Calculated properties

r²SCAN predicts that a TiRh<sub>6</sub>Al<sub>5</sub>(010) slab in Cmmm, orthorhombic (12.6 Å film) has a mean NN distance of 2.542 Å, a separation of the film's two opposite outermost atomic planes of 10.77 Å and a minimum interatomic distance of 2.477 Å.

HSE06+D3 predicts that a free-standing 2D crystal of Sb<sub>2</sub>AsS<sub>2</sub> in C2/m, monoclinic (1 layer) has a mean NN distance of 2.428 Å, a vertical distance between the top and bottom atoms of 2.762 Å, a lattice parameter a of 3.904 Å and a cell parameter along the b axis of 23.25 Å.

r²SCAN predicts that the (010) surface of CuZn3Ga in Cmcm (23.0 Å film) has a mean NN distance of 2.514 Å, a separation of the film's two opposite outermost atomic planes of 21.32 Å and a minimum interatomic distance of 2.448 Å.

r²SCAN gives a TiNi<sub>2</sub>Ga(110) slab in P4/mmm, tetragonal (6.4 Å film) a mean NN distance of 2.477 Å, a separation of the film's two opposite outermost atomic planes of 4.499 Å and a minimum interatomic distance of 2.413 Å.

r²SCAN gives a TaPd<sub>3</sub>(100) slab in Pmmn, orthorhombic (6.8 Å film) a mean NN distance of 2.680 Å, a separation of the film's two opposite outermost atomic planes of 4.617 Å and a minimum interatomic distance of 2.610 Å.

r²SCAN gives the (001) surface of Au6CuAl2 in Fmmm (18.6 Å film) a mean NN distance of 2.653 Å, a separation of the film's two opposite outermost atomic planes of 16.60 Å and a minimum interatomic distance of 2.633 Å.

r²SCAN gives the (001) surface of Nb3N in Pnma (8.1 Å film) a mean NN distance of 2.106 Å, a separation of the film's two opposite outermost atomic planes of 6.752 Å and a minimum interatomic distance of 2.071 Å.

HSE gives a Sr<sub>2</sub>ZnNBi(010) slab in P2<sub>1</sub>/m, monoclinic (6.3 Å film) a mean NN distance of 2.295 Å, a separation of the film's two opposite outermost atomic planes of 5.360 Å and a minimum interatomic distance of 1.823 Å.

r²SCAN gives a RhPt<sub>5</sub>Pd<sub>4</sub>(110) slab in P4/mmm, tetragonal (3.9 Å film) a mean NN distance of 2.661 Å, a separation of the film's two opposite outermost atomic planes of 2.044 Å and a minimum interatomic distance of 2.610 Å.

r²SCAN gives a ZrNb<sub>2</sub>C<sub>2</sub>(100) slab in Immm, orthorhombic (9.7 Å film) a mean NN distance of 2.155 Å, a separation of the film's two opposite outermost atomic planes of 7.960 Å and a minimum interatomic distance of 2.088 Å.

r²SCAN gives an Ag<sub>4</sub>Al<sub>3</sub>(11-20) slab in R-3m, rhombohedral (5.8 Å film) a mean NN distance of 2.704 Å, a separation of the film's two opposite outermost atomic planes of 4.187 Å and a minimum interatomic distance of 2.651 Å.

GGA-PBEsol predicts that the (010) surface of Co6Al5Ge in Cmmm (6.0 Å film) has a mean NN distance of 2.396 Å, a separation of the film's two opposite outermost atomic planes of 4.393 Å and a minimum interatomic distance of 2.338 Å.

GGA-PBEsol gives a (100) film of SrMnRhGe2 (about 8 Å thick, with Fe for the outermost Mn) a mean NN distance of 2.542 Å, a vertical distance between the top and bottom atoms of 6.548 Å and a distance from a substituent to the closest unsubstituted atom of the slab of 2.343 Å.

HSE06+D3 gives a free-standing 2D crystal of CdClI in P2<sub>1</sub>/m, monoclinic (2 layers) a mean NN distance of 2.744 Å, a vertical distance between the top and bottom atoms of 10.50 Å and an average layer spacing d<sub>avg</sub> of 6.909 Å.

r²SCAN predicts that a Ta<sub>2</sub>WGe<sub>3</sub>Si<sub>3</sub>(001) slab in C2, monoclinic (6.6 Å film) has a mean NN distance of 2.550 Å, a separation of the film's two opposite outermost atomic planes of 4.800 Å and a minimum interatomic distance of 2.520 Å.

r²SCAN predicts that a TiCuGeSi(100) slab in P4/nmm, tetragonal (9.0 Å film) has a mean NN distance of 2.492 Å, a separation of the film's two opposite outermost atomic planes of 7.706 Å and a minimum interatomic distance of 2.416 Å.

r²SCAN predicts that the (110) surface of Zr5Ti4Ir4 in I4/m (14.9 Å film) has a mean NN distance of 2.634 Å, a separation of the film's two opposite outermost atomic planes of 14.32 Å and a minimum interatomic distance of 2.524 Å.

r²SCAN gives a La<sub>5</sub>Ga<sub>4</sub>Al(101) slab in P4/mmm, tetragonal (10.9 Å film) a mean NN distance of 2.959 Å, a separation of the film's two opposite outermost atomic planes of 10.81 Å and a minimum interatomic distance of 2.597 Å.

HSE predicts that a Na<sub>4</sub>TlI<sub>5</sub>(010) slab in Immm, orthorhombic (9.9 Å film) has a mean NN distance of 3.233 Å, a separation of the film's two opposite outermost atomic planes of 7.019 Å and a minimum interatomic distance of 3.136 Å.

HSE predicts that the (100) surface of In2AlN3 in I-4m2 (5.1 Å film) has a mean NN distance of 1.971 Å, a separation of the film's two opposite outermost atomic planes of 3.597 Å and a minimum interatomic distance of 1.837 Å.

HSE gives a SrAg<sub>2</sub>S<sub>2</sub>(0001) slab in P-3m1, trigonal (13.8 Å film) a mean NN distance of 2.681 Å, a separation of the film's two opposite outermost atomic planes of 11.68 Å and a minimum interatomic distance of 2.546 Å.

GGA-PBEsol gives a (11-20) film of Ce2In (about 8 Å thick, with Y for the outermost Ce) a mean NN distance of 3.018 Å, a vertical distance between the top and bottom atoms of 5.606 Å and a distance from a substituent to the closest unsubstituted atom of the slab of 3.078 Å.

r²SCAN predicts that the (11-20) surface of PdAuNiSn2 in P3m1 (6.6 Å film) has a mean NN distance of 2.626 Å, a separation of the film's two opposite outermost atomic planes of 4.773 Å and a minimum interatomic distance of 2.509 Å.

HSE predicts that an InGa<sub>2</sub>Al<sub>2</sub>P<sub>5</sub>(010) slab in Cm, monoclinic (3.9 Å film) has a mean NN distance of 2.309 Å, a separation of the film's two opposite outermost atomic planes of 2.553 Å and a minimum interatomic distance of 2.283 Å.